Crystal & Symmetry & Case & Functional & Remark & Calculated band gap [eV] & expt. \\
\hline
monoclinic AuTe2S & Cm, #8 & - & HSE & - & 0.00 & - \\
TiSiC$_{2}$ & P$\bar{4}$m2 & uniaxial strain ∥ [100]: +2.4% & DFT-LDA & - & 0.40 & - \\
Eu$_{3}$Sn$_{2}$Se$_{2}$Te$_{3}$ & R3m & - & HISS & - & 0.85 & - \\
Cd$_{3}$HgZn$_{2}$Te$_{6}$ & P3m1 & P = 1.5 GPa & MVS & - & 1.96 & - \\
La$_{2}$MnSn & R3m & - & r²SCAN & not the ground state & 0.00 & - \\
Ga$_{2}$BAs$_{3}$ & I$\bar{4}$m2 & - & HSE12 & - & 1.59 & - \\
SrCaAuSb & F$\bar{4}$3m & - & N12-SX & - & 0.57 & - \\
RbTe & Pbam & in the unit cell of CsTe & HSE & - & 1.58 & - \\
Heusler MnRu$_{2}$Sn & - & - & HSE & not the ground state & 0.00 & - \\
AgBS$_{2}$ & I$\bar{4}$2d & - & HSE & - & 3.03 & - \\
chalcopyrite magnesium germanium diphosphide & - & - & GLLB-SC & - & 2.52 & MgGeP2 (sphalerite, F-43m): band gap 2.0 eV \\
La$_{4}$N$_{2}$Te$_{3}$ & C2/c & in the unit cell of La$_{4}$N$_{2}$Se$_{3}$ & r2SCAN+SOC & - & 1.27 & - \\